First-principles data

DFT-HSE06 predicts that orthorhombic NaTaO3 [Pnma] (remark: without LO-TO splitting) has a highest zone-center phonon frequency of 966 cm-1.
DFT-r2SCAN gives NbO(AsO4) [Cc] (remark: without LO-TO splitting) a highest zone-center phonon frequency of 1010 cm-1.
DFT-r2SCAN predicts that ilmenite-type MgSnO3 [R-3] (remark: without LO-TO splitting) has a highest zone-center phonon frequency of 640 cm-1.
r2SCANh gives Na7SbO6 [R3] (remark: without LO-TO splitting) a highest zone-center phonon frequency of 615 cm-1.